First-principles data

BeCdZn$_2$S$_4$ (space group #160), substitutional phosphorus on the sulfur site (next to 1 Be and 3 Zn), on 1 of 16 sublattice sites by r2SCAN meta-GGA → length of lattice vector a 3.779 Å, lattice constant c 38.09 Å, ⟨d$_{NN}$⟩ (dopant site, 4-fold coordination) 2.258 Å, change in cell volume per atom 0.116 %
KAgCO$_3$ (space group #73), substitutional sulfur on the oxygen site (4-fold site), on 1 of 12 sublattice sites by SevenNet-0+D3(BJ) (machine-learned potential) → substitution energy 2.10 eV
BaCaRu2O8 (space group R-3), neutral H interstitial, 36-atom cell by r2SCAN meta-GGA → calculated width of the largest electronic gap close to E$_F$ 0.282 eV, calculated electronic gap between occupied and empty levels 0.282 eV
In$_5$Te$_2$Se$_2$S (space group #160), substitutional iodine on the sulfur site, on 1 of 4 sublattice sites by OFR2 → N(E) within ~0.4 eV of E$_F$ 0.378 states/eV per atom
Sc$_3$IrGa$_5$ (space group #157), neutral gallium monovacancy (12-fold site), 27 atoms per supercell, pure elements as reference by r2SCAN meta-GGA → formation energy 2.58 eV
(010)-oriented La$_5$IrGa$_2$ surface (space group #55), film thickness 12.1 Å by HSE06 hybrid DFT → N(E) within ~0.2 eV of E$_F$ 0.757 states/eV per atom
(110)-oriented Mg$_5$In$_4$Al surface (space group #123), film thickness 4.5 Å by DFT-LDA (remark: doubtful) → N(E) within ~0.2 eV of E$_F$ 0.549 states/eV per atom
SrMnTeO6 (space group P312), neutral H interstitial, 27-atom cell, from the pure elements by DFT-LDA (remark: doubtful: it includes the strain energy of another functional's geometry) → formation energy -0.30 eV
Ta3NbN4 (space group Imm2), (100) surface, 7.3 Å film by r2SCAN meta-GGA → N(E) within ~0.2 eV of E$_F$ 0.456 states/eV per atom
Ru$_4$Zn$_2$GaGe (space group #123), neutral zinc monovacancy (site 1 of 2), 32 atoms per supercell, pure elements as reference by SevenNet-0 (machine-learned potential) → formation energy 1.71 eV
(110)-oriented TiTaW$_2$ surface (space group #216), film thickness 6.7 Å by AM05 → work function Φ 4.28 eV
(11-20)-oriented KCuTe surface (space group #194), film thickness 8.8 Å by r²SCAN+SOC → E$_{surf}$ 0.38 J/m²